First-principles data

Calculations on Yb2SiS4 (space group P21/m, No. 11) with r2SCAN yield a mean Bader charge (Yb) of 1.56 e, a mean Bader charge (Si) of 2.69 e and a mean Bader charge (S) of -1.46 e.
With r²SCAN+rVV10, we obtain for SmBr3 (space group Cmcm) a mean Bader charge (Sm) of 2.02 e and a mean Bader charge (Br) of -0.67 e.
With r²SCAN+rVV10, we obtain for Y5CuTe4 (space group I4/m) a mean Bader charge (Y) of 1.64 e, a mean Bader charge (Cu) of -2.25 e and a mean Bader charge (Te) of -1.49 e.
With r2SCAN, we obtain for Sr2NiPt4Ga3 (space group P-4m2, No. 115) a mean Bader charge (Sr) of 1.42 e, a mean Bader charge (Ni) of 0.10 e, a mean Bader charge (Pt) of -1.10 e and a mean Bader charge (Ga) of 0.49 e.